compound & symmetry & theory & remark & net moment [μB per atom] \\
\hline
Mn$_2$RhIn & F$\bar{4}$3m, cubic & mBEEF & not the ground state & 2.06 \\